crystal & system & functional & remark & d_avg of the bonds involved in the stretching mode [Å] \\
\hline
α-cristobalite SiO2(101) with 4.9 single silanols per nm² & band of the O-H stretch of weakly hydrogen-bonded OH bonded to Si (the lower in wavenumber of 2 such; 2 modes per cell) at the reacting site after the step Zn-O-H* + HfCl4 → Zn-O-HfCl3* + HCl (earlier: ZnMe2 binds at O-H and loses Me as CH4, then H2O replaces the grafted group's Me with OH, releasing CH4), 1.6 nm² cell & GGA-PBEsol & the product may have lower forms & 0.983 \\